Calculated properties

* V_Ge near the interface of HfO2/SiO2 on Si0.5Ge0.5(001) strained to Si, interface 1 (SiO2 on the upper (001) face of Si0.5Ge0.5), 1.7 Å into Si0.5Ge0.5, bonded to 4 Si: HSE06 (remark: one site in one model; shallow levels aren't counted; a nearby site is lower; a lower state of another sort isn't counted; includes a wider rearrangement of the stack) stable charge state at the VBM of Si0.5Ge0.5 0.00 e, stable charge state at the CBM of Si0.5Ge0.5 -2 e